Calculated properties

optPBE-vdW gives delafossite AgInO₂ a calculated electronic band gap of 0.3 eV. As measured, AgInO2 (R-3m) has a band gap of 1.92 eV (α, delafossite).